Computed values

Formula	Symmetry	System	Functional	Remark	Result
quadruple perovskite Cr4Cu3O12Y	-	neutral yttrium on the copper site (Y_Cu), supercell of 40 atoms	hybrid DFT (HSE06)	doubtful	total spin magnetic moment of the cell 14 μ_B; maximum local spin moment 2.410 μ_B
hafnium titanium niobium nitride HfTiNbN3	#156	sulfur substituting for nitrogen (S_N) (next to 3 Hf and 3 Nb), 1/27 substitution	HSE12s	doubtful: the result may have an error that comes from the set-up or the analysis	average DOS within approximately ±0.4 eV of the Fermi level 0.321 states/eV per atom